Ti2CN (P-1), point defect P_C (site 1 of 2), site fraction 1/6 by LDA → density of states N(E) averaged over approximately EF ± 0.4 eV 0.349 states/eV per atom
titanium monoboride (Pnma), point defect Se_B, site fraction 1/16 by r²SCAN → density of states N(E) averaged over approximately EF ± 0.4 eV 0.458 states/eV per atom